Within GGA-PBE, a neutral Vac_{O} center (next to 1 Mo) in ordered W0.5Mo0.5O3 [P4mm, #99] (32-atom supercell at -1.6% (001) epitaxial strain) (remark: doubtful: the moment doesn't fit the electron count, so bands are partly filled on this k-mesh) is found to have a net spin magnetisation per cell of 0.535 μ_B and a highest spin moment of any atom of 0.176 μ_B.